Simulation summary

| Compound | Symmetry | Case | Method | Result | measured |
|---|---|---|---|---|---|
| cubic niobium metal | Fd-3m | - | r2SCAN meta-GGA | lattice constant a 7.662 Å; density 8.232 g/cm³; mean distance to the nearest neighbour 2.865 Å; shortest distance between two atoms 2.709 Å | Nb (cubic, Im-3m): density 8.57 g/cm³ (298 K) |
| BeCdSe2 | Pmn21 | - | DFT-LDA | calculated smallest direct gap 1.256 eV | - |
| tetragonal Ca3Y | P4/nmm | neutral calcium vacancy (V_{Ca}) (site 2 of 3), 32-atom cell, Ca-rich | SevenNet-l3i5 (machine-learned potential) | formation energy 0.77 eV | - |
| ScPt5Sb | P4/mmm | - | vdW-DF3-opt1 | volume 17.2 Å³/atom | - |